Computed values

r²SCAN predicts that ScAg2Ga2 [R-3m] has an interband contribution to ε_2 at 0.5 eV of 40, an interband contribution to ε_2 at 0.75 eV of 34, an interband contribution to ε_2 at 1 eV of 32, an interband contribution to ε_2 at 1.25 eV of 36, an interband contribution to ε_2 at 1.5 eV of 28 and an interband contribution to ε_2 at 2 eV of 16.

r²SCAN gives NbCuSi [I4/mmm] an interband contribution to ε_2 at 0.5 eV of 38, an interband contribution to ε_2 at 0.75 eV of 44, an interband contribution to ε_2 at 1 eV of 45, an interband contribution to ε_2 at 1.25 eV of 34, an interband contribution to ε_2 at 1.5 eV of 26 and an interband contribution to ε_2 at 2 eV of 20.